Simulation summary

Compound, Case, Method, Remark, Result
P63mc 4H-SiC with 2.08% N occupancy of the C sublattice (1.0×10²¹ cm⁻³), "neutral dopant in a periodic supercell, quasi-cubic site with 4 Si neighbors, undoped r2SCAN lattice parameters, 3m site symmetry, without SOC", HSE06 on r²SCAN geometries, "not checked against measurements; another form is close in energy, and other methods may prefer it", "rms electron–defect scattering matrix element of the dopant multiplied by supercell volume Ω, for q = 1.18 Å⁻¹ at 0.00 eV from the conduction band edge 68 eV Å³"
F-43m 3C-SiC with Te impurities filling 6.25% of the C sites (N_Te = 3.0×10²¹ cm⁻³), "periodically repeated neutral dopants, lattice constants fixed at the undoped r2SCAN values, no SOC", LAK on r²SCAN geometries, not checked against measurements, "rms electron–defect scattering matrix element of the dopant multiplied by supercell volume Ω, for q = 1.44 Å⁻¹ at 0.00 eV from the conduction band edge 210 eV Å³"
Si₃Ge (P-4m2) with a substitutional As concentration of 3.8×10²⁰/cm³ (3.12% of Ge lattice sites), "chemically ordered alloy, periodic neutral impurities, r2SCAN lattice of the undoped host, spin-orbit coupling neglected", LAK on r²SCAN geometries, not checked against measurements, "rms electron–defect scattering matrix element of the dopant multiplied by supercell volume Ω, for q = 0.57 Å⁻¹ at 0.21 eV from the conduction band edge 31 eV Å³"
bulk ZnO (P63mc) in which cadmium occupies 6.25% of the zinc positions (impurity density 2.6×10²¹ cm⁻³), "periodically repeated neutral dopants, lattice constants fixed at the undoped r2SCAN values, no SOC", LAK on r²SCAN geometries, not checked against measurements, "rms electron–defect scattering matrix element of the dopant multiplied by supercell volume Ω, for q = 0.60 Å⁻¹ at 1.05 eV from the conduction band edge 45 eV Å³"
"Nb-substituted In₂O₃ (Ia-3, 3.12% of In atoms replaced, dopant density 9.5×10²⁰ cm⁻³)", "ordered neutral dopants, site CN = 6 (O neighbors), undoped-host lattice (r2SCAN), site sym. 2, w/o SOC", LAK on r²SCAN geometries, "not checked against measurements; another form is close in energy, and other methods may prefer it", "rms electron–defect scattering matrix element of the dopant multiplied by supercell volume Ω, for q = 0.62 Å⁻¹ at 1.21 eV from the conduction band edge 36 eV Å³"
P63mc 4H-SiC with 2.08% P occupancy of the C sublattice (1.0×10²¹ cm⁻³), "ordered neutral h-site dopants, 4 Si neighbors, undoped-host lattice (r2SCAN), site sym. 3m, w/o SOC", r2SCAN meta-GGA, "not checked against measurements; another form is close in energy, and other methods may prefer it", "rms electron–defect scattering matrix element of the dopant multiplied by supercell volume Ω, for q = 1.18 Å⁻¹ at 0.00 eV from the conduction band edge 45 eV Å³"
"Bi-doped InP (F-43m, 3.1×10²⁰ cm⁻³, 1.56% of P sites substituted)", "periodic doping, neutral charge state, lattice vectors held at pristine r2SCAN+rVV10 values, SOC off", LAK on r²SCAN geometries, not checked against measurements, "rms electron–defect scattering matrix element of the dopant multiplied by supercell volume Ω, for q = 0.93 Å⁻¹ at 0.88 eV from the conduction band edge 39 eV Å³"
"SiGe:Sb (F-43m, [Sb] = 1.5×10²¹ cm⁻³, 6.25% of the Ge sublattice)", "chemically ordered alloy, periodic neutral impurities, r2SCAN lattice of the undoped host, spin-orbit coupling neglected", LAK on r²SCAN geometries, not checked against measurements, "rms electron–defect scattering matrix element of the dopant multiplied by supercell volume Ω, for q = 1.13 Å⁻¹ at 0.07 eV from the conduction band edge 55 eV Å³"
4H-SiC (P63mc) at a substitutional Sn doping level of 7.6×10²⁰/cm³ (1.56% of Si lattice sites), "ordered neutral h-site dopants, 4 C neighbors, undoped-host lattice (r2SCAN), site sym. 3m, w/o SOC", TASK on r²SCAN geometries, "not checked against measurements; another form is close in energy, and other methods may prefer it", "rms electron–defect scattering matrix element of the dopant multiplied by supercell volume Ω, for q = 1.18 Å⁻¹ at 0.00 eV from the conduction band edge 10 eV Å³"
P42/mnm phase of SnO₂ in which titanium substitutes for 3.12% of the tin atoms (8.6×10²⁰ dopants per cm³), "periodically repeated neutral dopants, lattice constants fixed at the undoped r2SCAN values, no SOC", TASK on r²SCAN geometries, not checked against measurements, "rms electron–defect scattering matrix element of the dopant multiplied by supercell volume Ω, for q = 0.66 Å⁻¹ at 1.28 eV from the conduction band edge 100 eV Å³"
InGaZnO₄ (R3m) containing 3.1×10²¹ cm⁻³ of H_O defects (6.25% of O sites), "crystal with Ga and Zn in separate layers, periodic array of neutral dopants, site beside 1 Ga and 3 Zn, at the undoped r2SCAN lattice, no spin-orbit coupling", r2SCAN meta-GGA, not checked against measurements, "rms electron–defect scattering matrix element of the dopant multiplied by supercell volume Ω, for q = 1.12 Å⁻¹ at 2.69 eV from the conduction band edge 140 eV Å³"
P63mc 4H-SiC with 2.08% As occupancy of the Si sublattice (1.0×10²¹ cm⁻³), "neutral dopant in a periodic supercell, quasi-cubic site with 4 C neighbors, undoped r2SCAN lattice parameters, 3m site symmetry, without SOC", r2SCAN meta-GGA, "not checked against measurements; another form is close in energy, and other methods may prefer it", "rms electron–defect scattering matrix element of the dopant multiplied by supercell volume Ω, for q = 1.18 Å⁻¹ at 0.00 eV from the conduction band edge 19 eV Å³"
InGaZnO₄ (R3m) containing 3.1×10²¹ cm⁻³ of Sc_Ga defects (25% of Ga sites), "non-SOC calculation, crystal with distinct Ga and Zn layers, ordered array of charge-neutral dopants, undoped lattice constants from r2SCAN", LAK on r²SCAN geometries, not checked against measurements, "rms electron–defect scattering matrix element of the dopant multiplied by supercell volume Ω, for q = 1.12 Å⁻¹ at 2.69 eV from the conduction band edge 55 eV Å³"
InGaZnO₄ (R3m) containing 3.1×10²¹ cm⁻³ of Al_In defects (25% of In sites), "non-SOC calculation, crystal with distinct Ga and Zn layers, ordered array of charge-neutral dopants, undoped lattice constants from r2SCAN", TASK on r²SCAN geometries, not checked against measurements, "rms electron–defect scattering matrix element of the dopant multiplied by supercell volume Ω, for q = 1.12 Å⁻¹ at 2.69 eV from the conduction band edge 25 eV Å³"
"heavily lead-doped germanium (Fd-3m, 3.12% of sites substituted, 1.4×10²¹ cm⁻³)", "regularly spaced neutral dopants, constrained to the pristine r2SCAN cell, no SO coupling, CBM assigned to the L point", LAK on r²SCAN geometries, not checked against measurements, "rms electron–defect scattering matrix element of the dopant multiplied by supercell volume Ω, for q = 1.11 Å⁻¹ at 0.03 eV from the conduction band edge 5 eV Å³"
Ge (Fd-3m) with C on 3.12% of the Ge sites (1.4×10²¹ cm⁻³), "periodic array of neutral dopants, at the undoped r2SCAN lattice, no spin-orbit coupling, conduction band edge taken at L", LAK on r²SCAN geometries, not checked against measurements, "rms electron–defect scattering matrix element of the dopant multiplied by supercell volume Ω, for q = 1.11 Å⁻¹ at 0.03 eV from the conduction band edge 78 eV Å³"
SnO2 (P42/mnm) with Sb on 4.17% of the Sn sites (1.1×10²¹ cm⁻³), "periodic array of neutral dopants, at the undoped r2SCAN lattice, no spin-orbit coupling", HSE06 on r²SCAN geometries, not checked against measurements, "rms electron–defect scattering matrix element of the dopant multiplied by supercell volume Ω, for q = 0.65 Å⁻¹ at 1.50 eV from the conduction band edge 100 eV Å³"
P63mc 4H-SiC with 2.78% Ge occupancy of the C sublattice (1.3×10²¹ cm⁻³), "neutral dopant in a periodic supercell, quasi-cubic site with 4 Si neighbors, undoped r2SCAN lattice parameters, 3m site symmetry, without SOC", r2SCAN meta-GGA, "not checked against measurements; another form is close in energy, and other methods may prefer it", "rms electron–defect scattering matrix element of the dopant multiplied by supercell volume Ω, for q = 0.79 Å⁻¹ at 0.40 eV from the conduction band edge 8 eV Å³"
F-43m 3C-SiC with Te impurities filling 3.7% of the C sites (N_Te = 1.8×10²¹ cm⁻³), "periodically repeated neutral dopants, lattice constants fixed at the undoped r2SCAN values, no SOC", TASK on r²SCAN geometries, "not checked against measurements; its carriers just fill a band of the ordered array, and might be free in a random alloy", "rms electron–defect scattering matrix element of the dopant multiplied by supercell volume Ω, for q = 0.96 Å⁻¹ at 0.89 eV from the conduction band edge 160 eV Å³"
"P-doped SiGe (F-43m, 2.2×10²⁰ cm⁻³, 0.926% of Ge sites substituted)", "chemically ordered alloy, periodic neutral impurities, r2SCAN lattice of the undoped host, spin-orbit coupling neglected", LAK on r²SCAN geometries, not checked against measurements, "rms electron–defect scattering matrix element of the dopant multiplied by supercell volume Ω, for q = 0.38 Å⁻¹ at 0.00 eV from the conduction band edge 55 eV Å³"
Si3Ge (P-4m2) with Sb on 3.12% of the Ge sites (3.8×10²⁰ cm⁻³), "ordered alloy, periodic array of neutral dopants, at the undoped r2SCAN lattice, no spin-orbit coupling", HSE06 on r²SCAN geometries, not checked against measurements, "rms electron–defect scattering matrix element of the dopant multiplied by supercell volume Ω, for q = 0.57 Å⁻¹ at 0.21 eV from the conduction band edge 4 eV Å³"
P63mc 4H-SiC with 2.08% P occupancy of the Si sublattice (1.0×10²¹ cm⁻³), "neutral dopant in a periodic supercell, quasi-cubic site with 4 C neighbors, undoped r2SCAN lattice parameters, 3m site symmetry, without SOC", LAK on r²SCAN geometries, "not checked against measurements; another form is close in energy, and other methods may prefer it", "rms electron–defect scattering matrix element of the dopant multiplied by supercell volume Ω, for q = 1.18 Å⁻¹ at 0.00 eV from the conduction band edge 21 eV Å³"
GaN (space group P63mc) with 2.08% Ge occupancy of the Ga sites (9.2×10²⁰ Ge atoms per cm³), "periodically repeated neutral dopants, lattice constants fixed at the undoped r2SCAN values, no SOC", TASK on r²SCAN geometries, not checked against measurements, "rms electron–defect scattering matrix element of the dopant multiplied by supercell volume Ω, for q = 0.61 Å⁻¹ at 1.21 eV from the conduction band edge 73 eV Å³"
ZnO (space group P63mc) with 2.08% H occupancy of the O sites (8.8×10²⁰ H atoms per cm³), "neutral dopants in a periodic supercell, lattice constants fixed at the undoped r2SCAN values, 3m site symmetry, without SOC", TASK on r²SCAN geometries, "not checked against measurements; another form is close in energy, and other methods may prefer it", "rms electron–defect scattering matrix element of the dopant multiplied by supercell volume Ω, for q = 0.60 Å⁻¹ at 1.05 eV from the conduction band edge 160 eV Å³"